DFT results

## Ga2AlP3, slab model of the (010) surface, roughly 12 Å in thickness, a {110} face of the cubic parent, outermost phosphorus substituted with antimony
revPBE results
ionisation energy: 4.17 eV

## TiBrCl (space group P4/nmm)
PET-OMat-S+D3(BJ) (machine-learned potential) results
E_form: -1.20 eV atom⁻¹

## B1 ZrN, C(N) center, on 1 of 16 sublattice sites
GGA-PBEsol results
substitution energy E_sub: 1.72 eV

## WMoSe3Te (space group C2/m), nanosheet, thickness of 2 layers
rev-vdW-DF2 results
orientationally averaged effective hole mass (harmonic average): 1.202 mₑ

## V2Mo8Ge3Si3 (space group C2)
r²SCAN results
calculated electronic band gap: 0.00 eV

## TiSi (space group Cmmm)
GGA-PBEsol results
density of electronic states g(E) within roughly 0.2 eV on either side of the Fermi level: 0.563 states/eV per atom
mean Fermi velocity ⟨v_F⟩: 4.613 10⁵ m/s

## Bi2Sb2SeTe5 (space group Pm), nanosheet, thickness of 3 layers
PBE+D3(BJ) results
cleavage energy E_cl: 0.42 J/m2

## LiNiO2(1 0 0) (space group C2/m), slab thickness = 9.5 Å
LDA results
highest spin magnetic moment among all atomic sites: 0.702 Bohr magnetons